Simulation summary

When a palladium-for-zinc substitution in ZnGeO3 (Pnma) (site fraction 1/8) is calculated with mBEEF, the calculated largest energy gap near the Fermi level is 1.238 eV and the calculated gap between the highest occupied and lowest unoccupied levels is 1.238 eV.